Calculated properties

When the Hᵢ defect in I₃Sc (space group R-3) (defect formation energy minimized over growth conditions) is calculated with r²SCAN+rVV10 with HSE06 band edges, the defect formation energy with EF halfway between the VBM and CBM is 2.04 eV.

When the V_S defect in HgS₃Zn₂ (space group Fdd2) (16b position, fractional coordinates 0.02, 0.42, 0.62) is calculated with HSE06 (remark: further charges may be stable), the (2+/0) defect level above the top of the valence band is 0.97 eV and the (2+/0) defect level below the bottom of the conduction band is 1.14 eV.

When Co on Mg's site in Mg2CdZnSe4 (space group I-42m) is calculated with r²SCAN+rVV10 with HSE06 band edges, the (+/0) defect level above the top of the valence band is 0.24 eV, the (+/0) defect level below the bottom of the conduction band is 2.47 eV, the (0/-) defect level above the top of the valence band is 2.69 eV and the (0/-) defect level below the bottom of the conduction band is 0.03 eV.

We ran r²SCAN+rVV10 on AgAlCd₂Te₄ (space group I-42m) and found that its computed Eg is 1.41 eV.

When the Hᵢ defect in BaBiO₆Sb (space group P-31c) is calculated with HSE06 (remark: further charges may be stable), the (+/0) defect level above the top of the valence band is 2.73 eV, the (+/0) defect level below the bottom of the conduction band is 0.62 eV, the (0/-) defect level above the top of the valence band is 2.87 eV and the (0/-) defect level below the bottom of the conduction band is 0.49 eV.

When the Sc_Mg defect in AlMgSe₄Y (space group Imma) is calculated with HSE06, the (+/0) defect level above the top of the valence band is 1.37 eV and the (+/0) defect level below the bottom of the conduction band is 0.02 eV.

When the V_O defect in B₂O₄Sr (space group Pbcn) (8d site (0.09, 0.24, 0.59)) is calculated with HSE06, the (2+/0) defect level above the top of the valence band is 3.66 eV, the (2+/0) defect level below the bottom of the conduction band is 3.17 eV, the (0/-) defect level above the top of the valence band is 6.68 eV and the (0/-) defect level below the bottom of the conduction band is 0.15 eV.

When Al on Zr's site in Sr6CaZr(BO3)6 (space group R-3) (in the growth that favours it most) is calculated with r²SCAN with HSE06 band edges (remark: further charges may be stable), the formation energy at the VBM for charge state 0 is 0.50 eV and the formation energy at the VBM for charge state -1 is 2.04 eV.

When C₅Ta₂Zr₃ (space group R-3m) is calculated with r2SCAN, the D(EF) with spin-orbit interaction is 0.25 per eV per atom and the binding energy per atom relative to free atoms (SOC included) is 7.90 eV atom⁻¹.

We ran r²SCAN with HSE06 band edges on the V_O defect in HfNb₃O₆ (space group R-3) (frac. coords [0.02, 0.2, 0.67], Wyckoff symbol 18f) (remark: further charges may be stable) and found that its ZPL energy for hole capture by the -1 charge state is 1.46 eV, its E_rel (h⁺ capture at q = -1) is 0.34 eV, its mean phonon energy Eph for capture of a hole by the -1 charge state is 68 meV, its lower bound on the Huang–Rhys factor S for hole capture in charge state -1 is 5.0, its classical nonradiative hole-trapping barrier (defect charge -1 before capture) is 0.91 eV and its Eem (radiative h⁺ capture, initial charge -1) is 1.12 eV.

We ran r²SCAN with HSE06 band edges on the B_C defect in 3C-CSi (space group F-43m) (defect formation energy minimized over growth conditions) (remark: further charges may be stable) and found that its defect formation energy with EF halfway between the VBM and CBM is 1.88 eV.

When the V_H defect in CoH₆KSr (space group F-43m) (host decomposition products as atomic reservoirs) is calculated with r²SCAN with HSE06 band edges, the formation energy at the VBM for charge state +1 is -1.42 eV, the formation energy at the VBM for charge state 0 is 0.71 eV and the formation energy at the VBM for charge state -1 is 5.02 eV.

We ran r²SCAN+rVV10 on BiInS₂ (space group P3m1) and found that its electrostatic potential step across the monolayer is 3.14 eV, its geometric thickness of one layer (without vdW radii) is 5.40 Å, its lattice strain on going from bulk to free-standing monolayer is 1.1 %, its interlayer d-spacing of the bulk is 8.29 Å and its shortest interatomic distance between layers is 3.50 Å.

When C on Si's site next to a vacancy of Si in alpha-quartz SiO2 (space group P3221) is calculated with HSE06 (remark: C_Si–v_Si(-4) may not be converged; C_Si–v_Si can rearrange into a lower defect; some electrons of C_Si(-2) may be the host's own; the host may rearrange around C_Si(-2); v_Si(-4) may not be converged), the E_bind (EF at the CBM, positive means attraction) is 0.59 eV.

When a Schottky defect pair in rock-salt BrLi is calculated with RPA+ on r²SCAN's orbitals, the energy of formation as dissociated, fully charged defects is 1.32 eV.

We ran r²SCAN+rVV10 on the (110) surface plane of As₄BeCdSn₂ (space group I-42m) (terminated by half a layer of As, with 2 Sn beneath, from the bulk band edges) and found that its ionization energy is 4.84 eV.

We ran r²SCAN with HSE06 band edges on the V_O defect in AlBa₂NbO₆ (space group Fm-3m) and found that its unpaired-spin count for q = +2 is 0.00, its unpaired-spin count for q = +1 is 1, its unpaired-spin count for q = 0 is 2 and its unpaired-spin count for q = -1 is 1.

We ran r²SCAN+rVV10 with HSE06 band edges on F on Se's site in BaAg2GeSe4 (space group I222) (in the growth that favours it most) and found that its defect formation energy with EF halfway between the VBM and CBM is 1.57 eV.

We ran r²SCAN with HSE06 band edges on the N_O defect in CaO₄Zn₃ (space group Cm) (2a position (0.31, 0, 0.29), optimal growth conditions for forming this defect) (remark: further charges may be stable) and found that its defect formation energy with EF halfway between the VBM and CBM is 2.21 eV.

When N on O's site in Ca5Ga6O14 (space group Cmc21) (site 8b at 0.13 0.12 0.38, in the growth that favours it most) is calculated with r²SCAN with HSE06 band edges (remark: further charges may be stable), the defect formation energy with EF halfway between the VBM and CBM is 2.31 eV.

When the (10-10) surface plane of InRhSm (space group P-62m) (Sm-terminated, with Rh beneath) is calculated with r2SCAN, the mean of the two principal surface stresses (tension positive) is 0.8 N/m.

We ran r²SCAN+rVV10 on the (001) surface plane of CdMg₂Te₅Zn₂ (space group I-4m2) (terminated by half a layer of Cd, with Te beneath) and found that its mean of the two principal surface stresses (tension positive) is 0.0 N/m.

We ran r²SCAN with HSE06 band edges on the S_F defect in F₆GeLi₂ (space group P4₂/mnm) (on the 8j site with fractional coordinates 0.31, 0.31, 0.35) (remark: further charges may be stable) and found that its ZPL energy for hole capture by the -1 charge state is 5.62 eV, its E_rel (h⁺ capture at q = -1) is 1.42 eV, its mean phonon energy Eph for capture of a hole by the -1 charge state is 62 meV, its lower bound on the Huang–Rhys factor S for hole capture in charge state -1 is 23.0, its classical nonradiative hole-trapping barrier (defect charge -1 before capture) is 3.09 eV and its Eem (radiative h⁺ capture, initial charge -1) is 4.19 eV.

When the V_O defect in Bi₂O₉Se₃ (space group P2₁/c) (Wyckoff position 4e at (0.06, 0.05, 0.43)) is calculated with HSE06 (remark: further charges may be stable), the (2+/+) defect level above the top of the valence band is 1.35 eV, the (2+/+) defect level below the bottom of the conduction band is 3.43 eV, the (+/0) defect level above the top of the valence band is 2.23 eV and the (+/0) defect level below the bottom of the conduction band is 2.55 eV.